DFT results

Calculations on a (010) slab of GaAgSTe (Cc, monoclinic) (film thickness 8.4 Å) with LDA (remark: doubtful: it includes the strain energy of another functional's geometry) yield a surface energy γ of 0.5 J m-2.

Calculations on the point defect v_Sr^0 in CdSr2O3 (Immm, orthorhombic) (periodic cell with 30 atoms) with PBEsol+U+D3(BJ) yield a total spin magnetic moment of the cell of 2 μB and a maximum site-projected spin moment of 0.245 μB.

Calculations on a (100) slab of NbHfAlO6 (P42nm, tetragonal) (film thickness 7.0 Å) with HSE06 yield an IP of 8.5 eV.

Calculations on a sheet of WSTe (Pmma) (2 layers) with TASK yield an IP of 4.9 eV.

With r²SCAN, we obtain for the point defect O_S (site 1 of 2) in Cu2BaGeS4 (P3121, trigonal) (1-in-36 replacement) (remark: doubtful: the result may have an error that comes from the set-up or the analysis) an average of the 3 shortest interatomic distances from the doping site of 2.300 Å.

Calculations on the (11-20) surface of YNi4GaAl2 (R-3m) (6.0 Å film) with HSE06 (remark: doubtful: it includes the strain energy of another functional's geometry) yield a surface energy γ of 1.7 J m-2.

With BEEF-vdW, we obtain for a neutral Au-on-Sb antisite in Pd2AuSnSb (P3m1) (30-atom cell) a near-Fermi-level density of states (DOS, window half-width ≈ 0.4 eV) of 0.360 states/eV per atom.

With HSE06, we obtain for the (100) surface of K2NaI3 (Immm) (9.5 Å film) an EA of 1.8 eV.

With PBEsol, we obtain for Ni2CoV3 (P4/mmm, tetragonal) a volume of 11 Å3/atom.

Calculations on the point defect v_Mg^0 in Ir3Mg (I4/mmm, tetragonal) (supercell size: 32 atoms, chemical potential limit: Ir-rich) with r2SCAN+SOC (remark: doubtful: it includes the strain energy of another functional's geometry) yield an E_form of 1.9 eV.

With rVV10, we obtain for the point defect v_Mo^0 in ordered TiW0.5Mo0.5Te4 (P-6m2, hexagonal) (periodic cell with 48 atoms) a near-Fermi-level density of states (DOS, window half-width ≈ 0.4 eV) of 0.598 states/eV per atom.

With PBEsol+D3, we obtain for PbSnLi4I8 (P-1, triclinic) (remark: doubtful: it includes the strain energy of another functional's geometry) an alloy formation enthalpy from the C2/m parent compounds Li2SnI4 and Li2PbI4 of 0.053 meV per atom.

Calculations on a (110) slab of FeZr3 (P4/mmm, tetragonal) (film thickness 9.0 Å) with PBEsol yield an E_vac − E_F of 3.9 eV.

With HSE06+D3, we obtain for a two-dimensional (2D) nanosheet of nickel(IV) oxide (NiO2) (P63mc, hexagonal) (4-layer slab) a cleavage energy of 0.3 J m-2.

With r2SCAN-L, we obtain for the point defect Cu_Mg^0 in Cu2MgSr (P63/mmc, hexagonal) (32-site supercell, all Δμ = 0 relative to the elemental phases) (remark: doubtful: it includes the strain energy of another functional's geometry) an E_form of 0.2 eV.

With PET-OMAD-S (machine-learned potential), we obtain for PdBa2PH (P21/m, monoclinic) an incompressibility of 32 GPa.